Y5Al3C4 (space group P4/mbm), face: (0 0 1), rich: C
functional: r2SCAN
E_surf of the energetically preferred (001) termination in the C-rich limit: 1.42 J/m²

Ta₃AlC₂ MAX phase, face: (0 0 1), rich: C
functional: r2SCAN
E_surf of the energetically preferred (001) termination in the C-rich limit: 1.91 J/m²
work function Φ of the lowest-energy (001) surface termination at the C-rich limit: 4.19 eV

Ti3GeC2 (space group P63/mmc), face: (0 0 1), rich: C
functional: r2SCAN
E_surf of the energetically preferred (001) termination in the C-rich limit: 1.91 J/m²
work function Φ of the lowest-energy (001) surface termination at the C-rich limit: 5.55 eV

Mo2GaC MAX phase (space group P63/mmc), face: (0 0 1), rich: C
functional: r2SCAN
E_surf of the energetically preferred (001) termination in the C-rich limit: 1.78 J/m²
work function Φ of the lowest-energy (001) surface termination at the C-rich limit: 4.61 eV

Hf₂V₂C₃ (space group No. 166), face: (0 0 1), rich: C
functional: r2SCAN
E_surf of the energetically preferred (001) termination in the C-rich limit: 2.27 J/m²
work function Φ of the lowest-energy (001) surface termination at the C-rich limit: 4.29 eV